Calculated properties

Within PBE+D3(BJ), NaSn2 [Fd-3m] (remark: doubtful) is found to have a density of electronic states g(E) within roughly 0.4 eV on either side of the Fermi level of 0.561 states/eV per atom. T2-V5B2Si (+1.6% biaxial strain in (100), no Poisson relaxation) was studied in r2SCAN meta-GGA, where its density of electronic states g(E) within roughly 0.4 eV on either side of the Fermi level equals 0.445 states/eV per atom, its E_strained − E_unstrained equals 9.970 meV atom⁻¹ and its average in-plane normal stress (+ tensile, − compressive) equals 8.768 GPa. Within DFT (PBEsol), SnCuAg2 [Pm] (under uniaxial strain of +0.8% in the [010] direction) is found to have a density of electronic states g(E) within roughly 0.4 eV on either side of the Fermi level of 0.260 states/eV per atom. Within DFT (PBE), klockmannite CuSe [P63/mmc] (+0.75% biaxial strain in the (0001) plane) is found to have a density of electronic states g(E) within roughly 0.4 eV on either side of the Fermi level of 0.376 states/eV per atom, an E_strained − E_unstrained of 1.150 meV atom⁻¹ and an average in-plane normal stress (+ tensile, − compressive) of 1.285 GPa. W2MoS9 [Cmmm] (4 GPa) was studied in DFT (PBEsol), where its density of electronic states g(E) within roughly 0.4 eV on either side of the Fermi level equals 0.588 states/eV per atom. RhIr [P4/mmm] was studied in RPBE, where its density of electronic states g(E) within roughly 0.4 eV on either side of the Fermi level equals 1.254 states/eV per atom and its configurational energy (Pmmm ordering taken as zero) equals 0.446 meV atom⁻¹. Within DFT (PBE), NbV3Li3O8 [C2/m] ((001) in-plane biaxial strain of -1.5%) is found to have a density of electronic states g(E) within roughly 0.4 eV on either side of the Fermi level of 0.416 states/eV per atom, a spin polarization P close to the Fermi level of 14.27 % and a maximum site-projected spin moment of 1.494 μ_B. Within DFT (PBEsol), Ti2CdSi [Pmmm] is found to have a density of electronic states g(E) within roughly 0.4 eV on either side of the Fermi level of 0.870 states/eV per atom. Within revPBE, Co12MoNb3 [P4/mmm] is found to have a density of electronic states g(E) within roughly 0.4 eV on either side of the Fermi level of 1.000 states/eV per atom. Within LAK, MoNbTi2S8 [C2/m] is found to have a density of electronic states g(E) within roughly 0.4 eV on either side of the Fermi level of 0.436 states/eV per atom. nickel monosulfide [Fm-3m] was studied in DFT-LDA, where its density of electronic states g(E) within roughly 0.4 eV on either side of the Fermi level equals 0.763 states/eV per atom and its maximum site-projected spin moment equals 0.000 μ_B. In experiments on NiS (P63/mmc), the ordered moment is 1.5 μB (for Ni, just below the first-order magnetic transition). Within DFT (PBE), Mo3AlC2 [P63/mmc] (on the lattice of Ta3AlC2) is found to have a density of electronic states g(E) within roughly 0.4 eV on either side of the Fermi level of 0.740 states/eV per atom.